First-principles data

crystal & system & theory & remark & result \\
\hline
Ta(CH3)2 on N-terminated ε-TaN(10-11) & - & optB88-vdW//rev-vdW-DF2 & the same calculation in rev-vdW-DF2 missed its lab check & formation energy (against Ta(s), CH4(g) and H2(g)) 0.34 eV \\
amorphous SiO2 with 4.1 OH per 100 Å² of surface & MoO2Cl2 adsorbed on a full inhibitor layer of methanesulfonic acid (bound by MeSO3H + OH* → CH3SO3* + H2O; 3.4 per nm²), A = 1.45 nm² per cell & transition-state theory on HSE06-D3(BJ)//r2SCAN+rVV10 & not checked against measurements; one patch of a glass that a learned potential made; the slab has a lower form; with estimated vibrations & Arrhenius activation energy of molecular desorption (400 °C) 0.57 eV; log10 of the rate constant of molecular desorption in s⁻¹ (250 °C) 10.9; log10 of the rate constant of molecular desorption in s⁻¹ (400 °C) 12.2; log10 of the rate constant of molecular desorption in s⁻¹ (550 °C) 12.9 \\
reaction Ti(C6H6)* → Ti(cyclo[CCHCHCHCHCH])* + H* on Si-terminated C54-TiSi2(111) & - & optB88-vdW//rev-vdW-DF2 & this method puts whole depositions too far uphill & reaction energy (each species adsorbed separately) 0.52 eV \\
nitrided SiO2 layer on (001)-oriented Si & O atom (bonded to 2 Si at 1.62 to 1.65 Å with an angle of 153°; 3.1 Å from the defect's centre; 0.9 Å into the amorphous SiO2 from the interface) at an N dangling bond (backed by two Si) with S in place of the N (charge 0; 2.1 Å into the amorphous SiO2 from the interface) in a stack & r2SCAN ΔSCF on HSE06 geometries & atoms' shifts narrowly missed their lab check; one small model of the interface & core-level O 1s binding-energy shift (relative to the mean line inside the amorphous SiO2 without the defect) -0.68 eV \\
atomic Cl adsorbed on amorphous Si3N4 with 4.3 F and 4.3 NH per nm² & 0.86/nm² coverage & HSE06-D3//r2SCAN+rVV10 & not checked against measurements; one small patch, and a learned potential made the glass; the surface is metastable, as it has a lower form; a bond of the surface opens & adsorption energy (negative if bound) -1.90 eV; adsorption energy (against half a free Cl2 molecule) -0.59 eV \\
amorphous TiO2 with 4.1 OH per 100 Å² of surface & reaction O-H* + HfCpCl3 → O-Hf(C5H5)Cl2* + HCl (HfCpCl3 = trichloro(cyclopentadienyl)hafnium), in-plane cell area 1.46 nm², pressure of the gas 10 Pa & transition-state theory on rev-vdW-DF2//r2SCAN+rVV10 & this method missed its lab check on sticking probabilities; one patch of a glass that a learned potential made; with estimated vibrations & Arrhenius activation energy of the reaction from the adsorbed state (250 °C) 0.44 eV; log10 of the rate constant of the reaction from the adsorbed state in s⁻¹ (250 °C) 8.8; log10 of the reverse rate constant in s⁻¹ (250 °C) 11.2; log10 of the reaction probability per collision (250 °C) 0.0 \\
(001)-oriented SrRuO3/P4mm-PbTiO3/SrRuO3 heterostructure with RuO2-terminated electrodes under short-circuit boundary conditions & 25 cation-containing layers, PbO facing the electrodes, cubic SrRuO3 perovskite strained into registry with the film, atomically abrupt, monodomain & HSE06 band edges on the r2SCAN+rVV10 line-up & this method missed its lab check; carriers spilled into the film in r2SCAN+rVV10, so barriers and fields reflect a pinned band edge, not the interface & electron barrier (interface that the polarization points away from) 1.84 eV; electron barrier (interface that the polarization points toward) 0.44 eV; hole barrier (interface that the polarization points away from) 1.06 eV; hole barrier (interface that the polarization points toward) 2.46 eV \\
a 5-atom Ru cluster on Ta(110) & lowest flat-lying form & r2SCAN+rVV10 & - & shortest Ru-Ru distance within the cluster 2.74 Å; shortest distance to a surface Ta atom 2.41 Å; net Bader charge on the cluster -4.01 e; net Hirshfeld spin moment on the cluster 1.4 μB; adhesion energy against the free cluster frozen in this shape (positive if bound) 27.40 eV \\